compound	symmetry	functional	result
monoclinic Sc4GePSe2	P2/m	DFT-r2SCAN	elastic constant (C11) 165 GPa; elastic constant (C12) 45.9 GPa; elastic constant (C13) 53.6 GPa; elastic constant (C22) 164 GPa; elastic constant (C23) 54.5 GPa; elastic constant (C33) 152 GPa
Ca2Fe2Ge2N	C2/m	DFT-r2SCAN	elastic constant (C11) 168 GPa; elastic constant (C12) 32.9 GPa; elastic constant (C13) 44.4 GPa; elastic constant (C22) 128 GPa; elastic constant (C23) 69.7 GPa; elastic constant (C33) 126 GPa
Ba2Au4InGe3	P-4m2	DFT-r2SCAN	elastic constant (C11) 108 GPa; elastic constant (C12) 41.3 GPa; elastic constant (C13) 61.5 GPa; elastic constant (C33) 102 GPa; elastic constant (C44) 35.3 GPa; elastic constant (C66) 22.5 GPa
orthorhombic YMnNi4	Cmmm	DFT-r2SCAN	elastic constant (C11) 238 GPa; elastic constant (C12) 99.0 GPa; elastic constant (C13) 99.1 GPa; elastic constant (C22) 227 GPa; elastic constant (C23) 80.1 GPa; elastic constant (C33) 278 GPa
orthorhombic WCoP	Pnma	DFT-r2SCAN	elastic constant (C11) 427 GPa; elastic constant (C12) 236 GPa; elastic constant (C13) 222 GPa; elastic constant (C22) 398 GPa; elastic constant (C23) 187 GPa; elastic constant (C33) 508 GPa
monoclinic Li2CoSnS4	Pc	DFT-r2SCAN	elastic constant (C46) 0.8 GPa
Ni3Pt4Al2	C2/m	DFT-r2SCAN	elastic constant (C11) 305 GPa; elastic constant (C12) 192 GPa; elastic constant (C13) 155 GPa; elastic constant (C22) 301 GPa; elastic constant (C23) 168 GPa; elastic constant (C33) 332 GPa
monoclinic Tl2Hg2PdCl8	C2/m	r²SCAN+rVV10	elastic constant (C44) 6.2 GPa; elastic constant (C55) 11.1 GPa; elastic constant (C66) 8.7 GPa; elastic constant (C15) 5.5 GPa; elastic constant (C25) 1.8 GPa; elastic constant (C35) -1.1 GPa
triclinic C18H20N2O4S2	P-1	r²SCAN+rVV10	elastic constant (C24) -19.0 GPa; elastic constant (C25) -8.3 GPa; elastic constant (C26) 14.9 GPa; elastic constant (C34) -5.3 GPa; elastic constant (C35) -2.1 GPa; elastic constant (C36) 3.9 GPa
tetragonal P4O6S4	I-4c2	r²SCAN+rVV10	elastic constant (C11) 19.1 GPa; elastic constant (C12) 5.9 GPa; elastic constant (C13) 5.6 GPa; elastic constant (C33) 19.0 GPa; elastic constant (C44) 5.4 GPa; elastic constant (C66) 8.8 GPa
orthorhombic Zr2AlSi2	Immm	DFT-r2SCAN	elastic constant (C11) 238 GPa; elastic constant (C12) 110 GPa; elastic constant (C13) 89.1 GPa; elastic constant (C22) 195 GPa; elastic constant (C23) 80.3 GPa; elastic constant (C33) 278 GPa
orthorhombic Sr3Ag4Ge4	Immm	DFT-r2SCAN	elastic constant (C11) 80.1 GPa; elastic constant (C12) 26.5 GPa; elastic constant (C13) 41.5 GPa; elastic constant (C22) 113 GPa; elastic constant (C23) 50.6 GPa; elastic constant (C33) 101 GPa
monoclinic TaNb2W	P2/m	DFT-r2SCAN	elastic constant (C11) 256 GPa; elastic constant (C12) 186 GPa; elastic constant (C13) 190 GPa; elastic constant (C22) 275 GPa; elastic constant (C23) 176 GPa; elastic constant (C33) 285 GPa
Gd3NbO7	Pnma	DFT-r2SCAN	elastic constant (C44) 67.0 GPa; elastic constant (C55) 70.6 GPa; elastic constant (C66) 105 GPa
monoclinic C12H9I2N3Pb	Cc	r²SCAN+rVV10	elastic constant (C44) 12.0 GPa; elastic constant (C55) 3.7 GPa; elastic constant (C66) 0.6 GPa; elastic constant (C15) 0.2 GPa; elastic constant (C25) 2.5 GPa; elastic constant (C35) 0.3 GPa
C2H6K3O8P	P-1	r²SCAN+rVV10	elastic constant (C24) 2.5 GPa; elastic constant (C25) 0.2 GPa; elastic constant (C26) -1.7 GPa; elastic constant (C34) 6.1 GPa; elastic constant (C35) 5.9 GPa; elastic constant (C36) 0.4 GPa
BiNb2O6	C2/m	DFT-r2SCAN	elastic constant (C11) 188 GPa; elastic constant (C12) 101 GPa; elastic constant (C13) 95.8 GPa; elastic constant (C22) 267 GPa; elastic constant (C23) 66.0 GPa; elastic constant (C33) 170 GPa
Ag2Zn(CO3)2	R-3	DFT-r2SCAN	elastic constant (C11) 171 GPa; elastic constant (C12) 87.2 GPa; elastic constant (C13) 78.3 GPa; elastic constant (C33) 102 GPa; elastic constant (C44) 10.1 GPa; elastic constant (C14) -7.8 GPa
monoclinic FrTiCl3	C2/m	r²SCAN+U+rVV10	elastic constant (C11) 35.4 GPa; elastic constant (C12) 12.4 GPa; elastic constant (C13) 7.8 GPa; elastic constant (C22) 35.7 GPa; elastic constant (C23) 7.9 GPa; elastic constant (C33) 51.7 GPa
orthorhombic ScV4Si3	Amm2	DFT-r2SCAN	elastic constant (C11) 309 GPa; elastic constant (C12) 25.9 GPa; elastic constant (C13) 28.5 GPa; elastic constant (C22) 311 GPa; elastic constant (C23) 81.2 GPa; elastic constant (C33) 314 GPa
V3PdAg	I4mm	DFT-r2SCAN	elastic constant (C11) 178 GPa; elastic constant (C12) 120 GPa; elastic constant (C13) 120 GPa; elastic constant (C33) 166 GPa; elastic constant (C44) 77.9 GPa; elastic constant (C66) 58.9 GPa
CrTa2O6	P21/c	r²SCAN+U	elastic constant (C44) 83.8 GPa; elastic constant (C55) 83.4 GPa; elastic constant (C66) 136 GPa; elastic constant (C15) -12.7 GPa; elastic constant (C25) -5.6 GPa; elastic constant (C35) -24.0 GPa
orthorhombic W3MnB4	Pmm2	DFT-r2SCAN	elastic constant (C11) 584 GPa; elastic constant (C12) 184 GPa; elastic constant (C13) 200 GPa; elastic constant (C22) 532 GPa; elastic constant (C23) 210 GPa; elastic constant (C33) 558 GPa
LiAgF4	C2/c	DFT-r2SCAN	elastic constant (C11) 83.8 GPa; elastic constant (C12) 22.3 GPa; elastic constant (C13) 35.1 GPa; elastic constant (C22) 46.0 GPa; elastic constant (C23) 32.6 GPa; elastic constant (C33) 84.3 GPa
orthorhombic Y2Zn3Ga	Pmm2	DFT-r2SCAN	elastic constant (C44) 66.6 GPa; elastic constant (C55) 56.9 GPa; elastic constant (C66) 57.7 GPa
tetragonal HoCo2B2	I4/mmm	DFT-r2SCAN	elastic constant (C11) 364 GPa; elastic constant (C12) 108 GPa; elastic constant (C13) 79.4 GPa; elastic constant (C33) 212 GPa; elastic constant (C44) 108 GPa; elastic constant (C66) 169 GPa
triclinic C7H12O10PbS	P-1	r²SCAN+rVV10	elastic constant (C24) 0.9 GPa; elastic constant (C25) 0.5 GPa; elastic constant (C26) 1.0 GPa; elastic constant (C34) 9.7 GPa; elastic constant (C35) -15.1 GPa; elastic constant (C36) -3.9 GPa
GaAl14Ge	Amm2	DFT-r2SCAN	elastic constant (C44) 27.3 GPa; elastic constant (C55) 22.0 GPa; elastic constant (C66) 22.3 GPa
monoclinic CuF2·2H2O	C2/m	r²SCAN+rVV10	elastic constant (C46) 15.5 GPa
hexagonal Re3N	P-6m2	DFT-r2SCAN	elastic constant (C11) 694 GPa; elastic constant (C12) 222 GPa; elastic constant (C13) 284 GPa; elastic constant (C33) 803 GPa; elastic constant (C44) 204 GPa
Sm(NH2SO3)3·2H2O	P-1	r²SCAN+rVV10	elastic constant (C44) 17.7 GPa; elastic constant (C55) 22.4 GPa; elastic constant (C66) 12.4 GPa; elastic constant (C14) -6.1 GPa; elastic constant (C15) 4.9 GPa; elastic constant (C16) -2.9 GPa
tetragonal Ca4La2As3O2	I4/mmm	DFT-r2SCAN	elastic constant (C11) 119 GPa; elastic constant (C12) 58.1 GPa; elastic constant (C13) 30.8 GPa; elastic constant (C33) 141 GPa; elastic constant (C44) 34.8 GPa; elastic constant (C66) 62.3 GPa